At the r²SCAN level, NbTa₂W (space group Fm3̄m) shows an interband part of Im ε(ω) at a photon energy of 3 eV of 17 and an interband part of Im ε(ω) at a photon energy of 5 eV of 24.
According to r²SCAN, Sn₂Zn₄Zr₃ (space group C2/m) has an interband part of Im ε(ω) at a photon energy of 3 eV of 17 and an interband part of Im ε(ω) at a photon energy of 5 eV of 12.
According to r²SCAN, HfRhPtGa (space group I-4m2) has an interband part of Im ε(ω) at a photon energy of 3 eV of 17 and an interband part of Im ε(ω) at a photon energy of 5 eV of 13.
According to r²SCAN, Rh₅Ti₄Y (space group P4/mmm) has an interband part of Im ε(ω) at a photon energy of 0.5 eV of 65, an interband part of Im ε(ω) at a photon energy of 0.75 eV of 59, an interband part of Im ε(ω) at a photon energy of 1 eV of 33, an interband part of Im ε(ω) at a photon energy of 1.25 eV of 22, an interband part of Im ε(ω) at a photon energy of 1.5 eV of 21 and an interband part of Im ε(ω) at a photon energy of 2 eV of 16.
According to r²SCAN, Au₂Pd₃Zn₂ (space group C2/m) has an interband part of Im ε(ω) at a photon energy of 3 eV of 9.6 and an interband part of Im ε(ω) at a photon energy of 5 eV of 5.9.
According to r²SCAN, CoHfLa (space group P4/nmm) has an interband part of Im ε(ω) at a photon energy of 0.5 eV of 41, an interband part of Im ε(ω) at a photon energy of 0.75 eV of 18, an interband part of Im ε(ω) at a photon energy of 1 eV of 16, an interband part of Im ε(ω) at a photon energy of 1.25 eV of 20, an interband part of Im ε(ω) at a photon energy of 1.5 eV of 23 and an interband part of Im ε(ω) at a photon energy of 2 eV of 22.
According to r²SCAN, Cu₄Ni₂Y (space group I4/mmm) has an interband part of Im ε(ω) at a photon energy of 0.5 eV of 83, an interband part of Im ε(ω) at a photon energy of 0.75 eV of 79, an interband part of Im ε(ω) at a photon energy of 1 eV of 51, an interband part of Im ε(ω) at a photon energy of 1.25 eV of 31, an interband part of Im ε(ω) at a photon energy of 1.5 eV of 22 and an interband part of Im ε(ω) at a photon energy of 2 eV of 17.
At the r²SCAN level, Ag₄Al₇Ca₃ (space group C2/m) shows an interband part of Im ε(ω) at a photon energy of 3 eV of 9.7 and an interband part of Im ε(ω) at a photon energy of 5 eV of 4.4.
At the r²SCAN level, CeMg₂Si₂ (space group P4/mmm) shows an interband part of Im ε(ω) at a photon energy of 0.5 eV of 42, an interband part of Im ε(ω) at a photon energy of 0.75 eV of 53, an interband part of Im ε(ω) at a photon energy of 1 eV of 39, an interband part of Im ε(ω) at a photon energy of 1.25 eV of 23, an interband part of Im ε(ω) at a photon energy of 1.5 eV of 23 and an interband part of Im ε(ω) at a photon energy of 2 eV of 18.
According to r²SCAN, BaGa₃Ni₅ (space group Cmcm) has an interband part of Im ε(ω) at a photon energy of 0.5 eV of 97, an interband part of Im ε(ω) at a photon energy of 0.75 eV of 60, an interband part of Im ε(ω) at a photon energy of 1 eV of 41, an interband part of Im ε(ω) at a photon energy of 1.25 eV of 32, an interband part of Im ε(ω) at a photon energy of 1.5 eV of 27 and an interband part of Im ε(ω) at a photon energy of 2 eV of 17.
At the r²SCAN level, Pd₈Pt₂Sb (space group C2/m) shows an interband part of Im ε(ω) at a photon energy of 3 eV of 11 and an interband part of Im ε(ω) at a photon energy of 5 eV of 5.0.
According to r²SCAN, Au₆CuSiSr₂ (space group R3̄m) has an interband part of Im ε(ω) at a photon energy of 3 eV of 7.5 and an interband part of Im ε(ω) at a photon energy of 5 eV of 4.4.
According to r²SCAN, FePt₂ (space group Immm) has an interband part of Im ε(ω) at a photon energy of 0.5 eV of 37, an interband part of Im ε(ω) at a photon energy of 0.75 eV of 30, an interband part of Im ε(ω) at a photon energy of 1 eV of 33, an interband part of Im ε(ω) at a photon energy of 1.25 eV of 36, an interband part of Im ε(ω) at a photon energy of 1.5 eV of 38 and an interband part of Im ε(ω) at a photon energy of 2 eV of 31.
According to r²SCAN+rVV10, Rb8PaO6 (space group R-3) has an interband part of Im ε(ω) at a photon energy of 0.5 eV of 0.00, an interband part of Im ε(ω) at a photon energy of 0.75 eV of 0.00, an interband part of Im ε(ω) at a photon energy of 1 eV of 0.04, an interband part of Im ε(ω) at a photon energy of 1.25 eV of 0.18, an interband part of Im ε(ω) at a photon energy of 1.5 eV of 0.19 and an interband part of Im ε(ω) at a photon energy of 2 eV of 0.47.
According to r²SCAN, PSe₅Zr₄ (space group C2/m) has an interband part of Im ε(ω) at a photon energy of 0.5 eV of 5.8, an interband part of Im ε(ω) at a photon energy of 0.75 eV of 0.81, an interband part of Im ε(ω) at a photon energy of 1 eV of 3.7, an interband part of Im ε(ω) at a photon energy of 1.25 eV of 13, an interband part of Im ε(ω) at a photon energy of 1.5 eV of 14 and an interband part of Im ε(ω) at a photon energy of 2 eV of 14.
At the r²SCAN level, La4MgNi (space group F-43m) shows an interband part of Im ε(ω) at a photon energy of 0.5 eV of 108, an interband part of Im ε(ω) at a photon energy of 0.75 eV of 71, an interband part of Im ε(ω) at a photon energy of 1 eV of 57, an interband part of Im ε(ω) at a photon energy of 1.25 eV of 43, an interband part of Im ε(ω) at a photon energy of 1.5 eV of 34 and an interband part of Im ε(ω) at a photon energy of 2 eV of 19.
According to r²SCAN, YZn2Ge2 (space group Cmcm) has an interband part of Im ε(ω) at a photon energy of 0.5 eV of 59, an interband part of Im ε(ω) at a photon energy of 0.75 eV of 43, an interband part of Im ε(ω) at a photon energy of 1 eV of 28, an interband part of Im ε(ω) at a photon energy of 1.25 eV of 27, an interband part of Im ε(ω) at a photon energy of 1.5 eV of 23 and an interband part of Im ε(ω) at a photon energy of 2 eV of 26.
At the r²SCAN level, BaCu₅P₃ (space group Cmcm) shows an interband part of Im ε(ω) at a photon energy of 0.5 eV of 37, an interband part of Im ε(ω) at a photon energy of 0.75 eV of 31, an interband part of Im ε(ω) at a photon energy of 1 eV of 17, an interband part of Im ε(ω) at a photon energy of 1.25 eV of 11, an interband part of Im ε(ω) at a photon energy of 1.5 eV of 7.8 and an interband part of Im ε(ω) at a photon energy of 2 eV of 9.5.
At the r²SCAN level, BiPd₂ (space group Cmc2₁) shows an interband part of Im ε(ω) at a photon energy of 0.5 eV of 112, an interband part of Im ε(ω) at a photon energy of 0.75 eV of 73, an interband part of Im ε(ω) at a photon energy of 1 eV of 50, an interband part of Im ε(ω) at a photon energy of 1.25 eV of 36, an interband part of Im ε(ω) at a photon energy of 1.5 eV of 27 and an interband part of Im ε(ω) at a photon energy of 2 eV of 19.
At the r²SCAN level, Ti (space group P6₃/mmc) shows an interband part of Im ε(ω) at a photon energy of 3 eV of 15 and an interband part of Im ε(ω) at a photon energy of 5 eV of 5.0.
According to r²SCAN, La2ThRe2N6 (space group I4/mmm) has an interband part of Im ε(ω) at a photon energy of 3 eV of 8.7 and an interband part of Im ε(ω) at a photon energy of 5 eV of 7.7.
According to r²SCAN, AlHf₃Mn₂ (space group P4/mmm) has an interband part of Im ε(ω) at a photon energy of 0.5 eV of 27, an interband part of Im ε(ω) at a photon energy of 0.75 eV of 24, an interband part of Im ε(ω) at a photon energy of 1 eV of 15, an interband part of Im ε(ω) at a photon energy of 1.25 eV of 15, an interband part of Im ε(ω) at a photon energy of 1.5 eV of 17 and an interband part of Im ε(ω) at a photon energy of 2 eV of 25.
According to r²SCAN, Ca₃Rh₄Sn₄ (space group I4̄3m) has an interband part of Im ε(ω) at a photon energy of 0.5 eV of 70, an interband part of Im ε(ω) at a photon energy of 0.75 eV of 49, an interband part of Im ε(ω) at a photon energy of 1 eV of 30, an interband part of Im ε(ω) at a photon energy of 1.25 eV of 16, an interband part of Im ε(ω) at a photon energy of 1.5 eV of 14 and an interband part of Im ε(ω) at a photon energy of 2 eV of 13.
At the r²SCAN level, CuNi₂Te₄ (space group Fd3̄m) shows an interband part of Im ε(ω) at a photon energy of 0.5 eV of 105, an interband part of Im ε(ω) at a photon energy of 0.75 eV of 42, an interband part of Im ε(ω) at a photon energy of 1 eV of 24, an interband part of Im ε(ω) at a photon energy of 1.25 eV of 23, an interband part of Im ε(ω) at a photon energy of 1.5 eV of 21 and an interband part of Im ε(ω) at a photon energy of 2 eV of 15.
According to r²SCAN, InPdSrZn₂ (space group Imm2) has an interband part of Im ε(ω) at a photon energy of 0.5 eV of 70, an interband part of Im ε(ω) at a photon energy of 0.75 eV of 51, an interband part of Im ε(ω) at a photon energy of 1 eV of 47, an interband part of Im ε(ω) at a photon energy of 1.25 eV of 31, an interband part of Im ε(ω) at a photon energy of 1.5 eV of 25 and an interband part of Im ε(ω) at a photon energy of 2 eV of 10.
According to r²SCAN, Ag₃Au₂La₂ (space group C2/m) has an interband part of Im ε(ω) at a photon energy of 0.5 eV of 68, an interband part of Im ε(ω) at a photon energy of 0.75 eV of 41, an interband part of Im ε(ω) at a photon energy of 1 eV of 30, an interband part of Im ε(ω) at a photon energy of 1.25 eV of 21, an interband part of Im ε(ω) at a photon energy of 1.5 eV of 20 and an interband part of Im ε(ω) at a photon energy of 2 eV of 13.
At the r²SCAN level, Ga₅Pd₅Y₂ (space group Pmmm) shows an interband part of Im ε(ω) at a photon energy of 0.5 eV of 111, an interband part of Im ε(ω) at a photon energy of 0.75 eV of 62, an interband part of Im ε(ω) at a photon energy of 1 eV of 29, an interband part of Im ε(ω) at a photon energy of 1.25 eV of 16, an interband part of Im ε(ω) at a photon energy of 1.5 eV of 11 and an interband part of Im ε(ω) at a photon energy of 2 eV of 8.6.
According to r²SCAN, AgAl₅ (space group P4/mmm) has an interband part of Im ε(ω) at a photon energy of 0.5 eV of 164, an interband part of Im ε(ω) at a photon energy of 0.75 eV of 77, an interband part of Im ε(ω) at a photon energy of 1 eV of 51, an interband part of Im ε(ω) at a photon energy of 1.25 eV of 37, an interband part of Im ε(ω) at a photon energy of 1.5 eV of 28 and an interband part of Im ε(ω) at a photon energy of 2 eV of 32.
According to r²SCAN, B₁₀IrLa₂ (space group Pbam) has an interband part of Im ε(ω) at a photon energy of 0.5 eV of 12, an interband part of Im ε(ω) at a photon energy of 0.75 eV of 8.2, an interband part of Im ε(ω) at a photon energy of 1 eV of 8.8, an interband part of Im ε(ω) at a photon energy of 1.25 eV of 10, an interband part of Im ε(ω) at a photon energy of 1.5 eV of 12 and an interband part of Im ε(ω) at a photon energy of 2 eV of 11.
According to r²SCAN, Nb5B2S2 (space group Cmce) has an interband part of Im ε(ω) at a photon energy of 0.5 eV of 82, an interband part of Im ε(ω) at a photon energy of 0.75 eV of 62, an interband part of Im ε(ω) at a photon energy of 1 eV of 42, an interband part of Im ε(ω) at a photon energy of 1.25 eV of 29, an interband part of Im ε(ω) at a photon energy of 1.5 eV of 25 and an interband part of Im ε(ω) at a photon energy of 2 eV of 20.
At the r²SCAN+rVV10 level, Bi₄LaTh₃ (space group Cmmm) shows an interband part of Im ε(ω) at a photon energy of 0.5 eV of 3.6, an interband part of Im ε(ω) at a photon energy of 0.75 eV of 2.0, an interband part of Im ε(ω) at a photon energy of 1 eV of 1.7, an interband part of Im ε(ω) at a photon energy of 1.25 eV of 3.0, an interband part of Im ε(ω) at a photon energy of 1.5 eV of 5.2 and an interband part of Im ε(ω) at a photon energy of 2 eV of 6.2.
At the r²SCAN level, Au₆Cu₂Ge (space group C2/m) shows an interband part of Im ε(ω) at a photon energy of 0.5 eV of 98, an interband part of Im ε(ω) at a photon energy of 0.75 eV of 53, an interband part of Im ε(ω) at a photon energy of 1 eV of 37, an interband part of Im ε(ω) at a photon energy of 1.25 eV of 28, an interband part of Im ε(ω) at a photon energy of 1.5 eV of 22 and an interband part of Im ε(ω) at a photon energy of 2 eV of 13.